Simulation summary

| Crystal | Space group | System | lab value | Method | Remark | Electron affinity [eV] |
|---|---|---|---|---|---|---|
| alpha-tin monosulfide | - | (010) surface, thickness t = 4.0 Å | SnS (Pnma): electron affinity 3.65 eV (single crystal, 300 K, XPS and IPES) | DFT-LDA | - | 4.2 |
| 1T-PtSSe | - | 2D form, 4-layer | - | optB88-vdW | doubtful | 5.7 |
| Pb3 S2 Se1 | Immm | (001) surface, thickness t = 12.7 Å | - | DFT (PBEsol) | - | 3.6 |
| Al1 As2 Ga3 P2 | Cm | (010) surface, thickness t = 3.9 Å | - | revPBE | - | 3.6 |
| ordered InSe<sub>0.75</sub>S<sub>0.25</sub> | Cm | 2D form, 1L | - | PBE+D3(BJ) | doubtful | 4.4 |
| zinc-blende aluminum arsenide | F-43m | (110) surface, thickness t = 16.2 Å | AlAs (zincblende, F-43m): electron affinity 3.5 eV (298 K) | PBE+D4 | - | 4.3 |
| ordered Si<sub>0.5</sub>Ge<sub>0.25</sub>Sn<sub>0.25</sub> | P3m1 | (11-20) surface, H-passivated thin film, t = 6.1 Å | - | DFT-LDA | - | 3.4 |
| zinc-blende aluminum nitride | - | (110) surface, thickness t = 6.2 Å | AlN (P63mc): electron affinity 1.9 eV | PBEsol+D3(BJ) | - | 3.3 |
| zinc-blende indium antimonide | - | (110) surface, thickness t = 9.1 Å | electron affinity 4.59 eV (single crystal, (110) face, photoelectric threshold minus gap) | HSE06 hybrid DFT | - | 3.6 |
| ordered Ga<sub>0.5</sub>Al<sub>0.5</sub>N | - | thin film exposing the (11-20) face, thickness ≈ 8 Å, In substituted for the outermost Al | - | DFT-LDA | - | 4.4 |
| I1 In1 Te1 | P2<sub>1</sub>/c | 2D form, 1L | - | r2SCAN+rVV10 | - | 4.4 |
| Cd1 Hg1 S1 Se1 | R3m | (11-20) surface, thickness t = 4.3 Å | - | DFT (PBE) | - | 4.1 |
| Pt3 S1 Se5 | R3 | 2D form, 2-layer | - | DFT-LDA | doubtful | 5.1 |
| ordered Zr<sub>0.5</sub>Ti<sub>0.5</sub>O<sub>2</sub> | P2<sub>1</sub> | (001) surface, thickness t = 5.1 Å | - | vdW-DF-C09 | - | 1.8 |
| Hf1 Si1 Te4 | Cmc2<sub>1</sub> | (110) surface, thickness t = 11.4 Å | - | DFT (PBE) | - | 4.2 |
| wurtzite zinc sulfide | P6<sub>3</sub>mc | (11-20) surface, thickness t = 3.8 Å | ZnS (zincblende, F-43m): electron affinity 3.9 eV | PBEsol+D3(BJ) | - | 3.2 |